Calculated properties

transition-state theory on r2SCAN+rVV10 (no better than guessing on published processes) run on bare Cu(111) relative to amorphous HfO2 carrying F at 6.7 nm⁻², initial uptake of methoxo(methyl)bis(methylcyclopentadienyl)hafnium with no inhibitor, precursor at 10 Pa (remark: this method missed its lab check on sticking probabilities; first steps on ideal surfaces, not a film's selectivity; one patch of a glass that a learned potential made; the limits are for a further step that takes 1 s or no time; the slab has a lower form; this approach missed its lab check on selectivity; uptake on Cu(111) may be too high; uptake on fluorinated HfO2 is rough) finished: lower limit of the decadic logarithm of the Cu(111)/fluorinated HfO2 uptake rate ratio at 150 °C = -5.3, lower limit of the decadic logarithm of the Cu(111)/fluorinated HfO2 uptake rate ratio at 250 °C = -5.9, lower limit of the decadic logarithm of the Cu(111)/fluorinated HfO2 uptake rate ratio at 350 °C = -6.0, upper limit of log10 of the uptake rate on Cu(111) over that on fluorinated HfO2 at 150 °C = -0.1, upper limit of log10 of the uptake rate on Cu(111) over that on fluorinated HfO2 at 250 °C = 6.1, upper limit of log10 of the uptake rate on Cu(111) over that on fluorinated HfO2 at 350 °C = 7.3